Calculated properties

| crystal | symmetry | functional | E_f [eV atom⁻¹] |
|---|---|---|---|
| Li2TiV2O6 | C2/m | r2SCAN+U | -2.67 |
| rhombohedral Zr3Ag4O8 | R-3m | DFT (PBE) | -1.97 |
| tetragonal ZnAgTi2 | I4/mmm | DFT (r2SCAN) | -0.08 |
| Ti3Ru4Sn4 | R-3m | DFT (r2SCAN) | -0.33 |
| rhombohedral ReMn2LiO6 | R3 | PBE+U | -2.08 |
| tetragonal TiRh2MnTe2 | I-42d | DFT (r2SCAN) | -0.69 |
| ScCo3 | Pm-3m | DFT (PBE) | -0.07 |
| tetragonal PtCdCl4 | P-42c | DFT (r2SCAN) | -0.91 |
| NaLiTe | P63/mmc | DFT (PBE) | -0.96 |
| EuPt2Sb | P63/mmc | DFT (r2SCAN) | -0.82 |
| monoclinic Zr2Np3Si4 | P21/c | DFT (r2SCAN) | -0.71 |
| SrCuN | P-6m2 | DFT (r2SCAN) | -0.15 |